RhSi2 [Cmce] / r²SCAN / states at the Fermi level 0.19 per eV per atom
Np(BH4)3 [Fm-3c] / r²SCAN / volume 11.3 Å³/atom
NpBrCl₂ [Cc] / r2SCAN+U / energy of formation -2.21 eV/atom
Ag₃PdLa₂ [Pmm2] / r²SCAN / volume 24.2 Å³/atom
CrCoN₂ [R3m] / r²SCAN / absorption of a small sphere in water (400 to 700 nm) 17 μm²/μm³ / absorption of a small sphere in water (700 to 1350 nm) 4.8 μm²/μm³
TiTa2 [P42/mnm] / r²SCAN / energy of formation 0.04 eV/atom
InAgSr [Imm2] / r²SCAN / interband ε2 (0.5 eV) 30 / interband ε2 (0.75 eV) 20 / interband ε2 (1 eV) 20 / interband ε2 (1.25 eV) 36 / interband ε2 (1.5 eV) 30 / interband ε2 (2 eV) 20
MnRaP₂O₇ [P1̄] / r2SCAN+U / volume 13.9 Å³/atom
SrPtCuIn5 [Imm2] / r²SCAN / resistivity times mean free path along worst axis 22.8 ×10⁻¹⁶ Ω m²
LaMg2Ag4 [I4/mmm] / r²SCAN / field gradient Vzz (La) -1.74 ×10²¹ V/m² / field gradient's asymmetry (La) 0.00 / quadrupole coupling size (La) 8.66 MHz / highest NQR line (La) 1.86 MHz / field gradient Vzz (Mg) 0.10 ×10²¹ V/m² / field gradient's asymmetry (Mg) 0.00
AgRb₆I₅ [C2/m] / r2SCAN+rVV10 / field gradient Vzz (Ag) -0.022 ×10²¹ V/m² / field gradient's asymmetry (Ag) 0.69
PaY₂Tl₂Se₆ [C2/m] / r2SCAN+rVV10 / electron density of states mass 3.2 m_e / effective density of conduction states at 300 K 1.4e+20 per cm³ / distance to the next conduction band of its spin 0.02 eV / distance to the conduction bottom of the other spin 0.21 eV / hole density of states mass 14 m_e / effective density of valence states at 300 K 1.3e+21 per cm³
Rb2Sr(SeO4)2 [R-3m] / r²SCAN / shear modulus 19.6 GPa / Young's modulus 50.9 GPa / Poisson ratio 0.30 / density 4.29 g/cm³ / hydrostatic bulk modulus 41.9 GPa / universal anisotropy index 0.26
ZnRu₂Si₂ [P4/mbm], Mössbauer signal from 99Ru nuclei / r²SCAN / isomer shift against Ru metal (Ru) -0.39 mm/s / quadrupole coupling (Ru) 0.26 mm/s / field gradient Vzz (Ru) 3.40 ×10²¹ V/m² / field gradient's asymmetry (Ru) 0.95
LiSbP₂O₇ [P2₁] / r²SCAN / energy above hull 37 meV/atom / cohesive energy 4.98 eV/atom / density 3.22 g/cm³ / formation energy with spin-orbit coupling -2.180 eV/atom
FrCOF₃ [P2₁/c] / r²SCAN / quadrupole coupling size (O) 7.26 MHz / highest NQR line (O) 2.18 MHz